Calculated properties

tetragonal Ta2VC2Si (I4mm)
functional: PBEsol
electron-phonon resistivity at 300 K: 107.4 μΩ·cm

tetragonal magnesium boron nitride (P4/mmm)
functional: MS-PBEl
calculated E_g: 0.48 eV